According to r²SCAN, a (10-10)-oriented Ga<sub>3</sub>As<sub>2</sub>Sb surface (P31m) (t<sub>film</sub> = 6.2 Å) has a surface energy of 0.57 J/m².

At the r²SCAN level, a (110)-oriented Y<sub>5</sub>Pd<sub>4</sub>In surface (P4/mmm) (t<sub>film</sub> = 4.9 Å) shows a surface energy of 1.02 J/m².

At the r²SCAN+SOC level, a (001)-oriented ZrPtGa<sub>2</sub> surface (Pnma) (t<sub>film</sub> = 4.9 Å) (remark: doubtful: it includes the strain energy of another functional's geometry) shows a surface energy of 1.65 J/m².

At the MEAM (force field) level, a (001)-oriented Mn<sub>5</sub>Fe<sub>2</sub> surface (C2/c) (t<sub>film</sub> = 12.5 Å) shows a surface energy of 1.83 J/m².

According to PBEsol, a (001)-oriented NpS<sub>2</sub> surface (P4/nmm) (t<sub>film</sub> = 22.4 Å) has a surface energy of 0.61 J/m².

According to HSE06, the LaScCu4 (10-10) surface (P6/mmm, #191) (t_film = 14.6 Å) (remark: doubtful: it includes the strain energy of another functional's geometry) has a surface energy of 1.22 J/m².

At the MACE-MPA-0 (machine-learned potential) level, a (111)-oriented Sc<sub>6</sub>Sn<sub>2</sub>N surface (Fm-3m) (t<sub>film</sub> = 10.3 Å) shows a surface energy of 1.06 J/m².

At the HSE12+SOC level, a (100)-oriented MgLaZn<sub>2</sub>In surface (I-4m2) (t<sub>film</sub> = 4.4 Å) (remark: doubtful: it includes the strain energy of another functional's geometry) shows a surface energy of 1.04 J/m².

At the HSE12s level, a (010)-oriented Rb<sub>5</sub>H<sub>3</sub>Cl<sub>2</sub> surface (C2/m) (t<sub>film</sub> = 8.7 Å) (remark: doubtful: it includes the strain energy of another functional's geometry) shows a surface energy of 0.20 J/m².

At the LDA level, a (110)-oriented WCr surface (Pm-3m) (t<sub>film</sub> = 6.4 Å) (remark: doubtful: it includes the strain energy of another functional's geometry) shows a surface energy of 3.71 J/m².

According to HSE06, a (010) slab of YNbO<sub>4</sub> (yttrium niobate) (P2/c) (t<sub>film</sub> = 5.4 Å) has a surface energy of 1.33 J/m².

According to HSE06, a (010)-oriented ordered AlP<sub>0.6</sub>As<sub>0.4</sub> surface (Cm) (t<sub>film</sub> = 3.9 Å) has a surface energy of 0.72 J/m².

According to PBEsol, a (11-20) slab of AgGaTe<sub>2</sub> (silver gallium telluride) (R3m) (t<sub>film</sub> = 6.7 Å) has a surface energy of 0.23 J/m².

At the LDA level, the (11-20) surface of YCuSi (P63/mmc) (10.2 Å film) (remark: doubtful: it includes the strain energy of another functional's geometry) shows a surface energy of 1.84 J/m².

At the LDA level, a (001)-oriented B1 chromium nitride surface (t<sub>film</sub> = 18.2 Å) (remark: not the ground state; doubtful: it includes the strain energy of another functional's geometry) shows a surface energy of 1.68 J/m².

According to r²SCAN, a (100)-oriented ScPd<sub>4</sub>Au<sub>3</sub> surface (I4/mmm) (t<sub>film</sub> = 6.1 Å) has a surface energy of 1.48 J/m².